Computed values

formula & symmetry & functional & formation energy [eV/atom] \\
\hline
MoSe$_{3}$ & Amm2 & r²SCAN+D4 & -0.1 \\